First-principles data

Task: estimate the HSE result for MoNiGe (Imma, orthorhombic).
Answer: calculated band gap 0.00 eV

Q: What does HSE give for SnGe4 (R3m, rhombohedral)?
A: The calculated band gap is 0.00 eV.